Calculated properties

When NbSeSH (R3m) is calculated with HSE06+D3, the electron effective mass is 0.63 electron masses.
When RbTaP2O8 (C2/m) (+1.5% uniaxial strain along [001], other dimensions held) is calculated with HSE (remark: doubtful), the electron effective mass is 1.11 electron masses.